PBE+D3(BJ) gives monoclinic Al4Se3Te3 [P2/m, no. 10] a cell parameter a of 6.606 Å, a unit-cell parameter b of 3.821 Å, a unit-cell parameter c of 9.569 Å, a theoretical density of 5.106 g/cc, a mean nearest-neighbour distance of 2.587 Å and a β (conventional cell) of 101.5 degrees. DFT-PBEsol predicts that orthorhombic hafnium titanium oxide (HfTiO4) [Pmmm, no. 47] (remark: doubtful) has an effective mass of electrons of 0.94 m_e. EAM (force field) gives hcp Ti a min. optical phonon freq. at Γ (imag. as negative) of 119.3 1/cm. DFT-PBE predicts that ScInGa2O6 [R3] has a ΔHf of -2.15 eV per atom. DFT-r2SCAN predicts that trigonal HfMoSi2C4 [P3m1, no. 156] (-3% biaxial (0001) strain at constant perpendicular cell length) (remark: doubtful) has a N(E) within ~0.2 eV of EF of 0.237 states/eV per atom. MACE-MPA-0 (machine-learned potential) gives tetragonal intermetallic ScMn4Al8 [I4/mmm, no. 139] (ε_[100] = +0.5%, uniaxial) an E_strain of 0.261 meV atom⁻¹ and a σ (uniaxial, tension positive) of 1.137 GPa. PBE+U gives monoclinic cadmium iron zinc fluoride (CdFeZnF6) [Cc, no. 9] a maximum local spin moment of 3.780 μ_B. GLLB-SC predicts that tetragonal tungsten oxide (WO3) [P4/nmm, no. 129] (remark: doubtful) has an effective mass of electrons of 0.37 m_e. In the lab, WO3 (P21/c) shows an electron mass of 0.9 m_e (298 K, approximate value). DFT (LDA) gives tetragonal lutetium bismuth aluminum oxide (LuBiAl2O6) [P4/mmm, no. 123] (remark: without LO-TO splitting) a highest phonon wavenumber at q = 0 (without LO–TO splitting) of 842 1/cm. DFT-PBE predicts that monoclinic chromium tungsten molybdenum nitride (Cr2WMoN4) [Cm, no. 8] ((100) biaxial strain, ε = +2.4%) has a N(E) within ~0.2 eV of EF of 0.609 states/eV per atom, an E_strain of 17.74 meV atom⁻¹ and an average in-plane stress (tensile positive) of 12.48 GPa. DFT-PBE gives rock-salt CdS [Fm-3m] a compression modulus of 73 GPa. Experiment gives CdS (P63mc) a bulk modulus of 59 GPa. DFT-r2SCAN predicts that trigonal SnGe5Si2 [P3m1, no. 156] (P3m1 ordering, 30% unlike pairs) has a ΔHf of 0.07 eV per atom.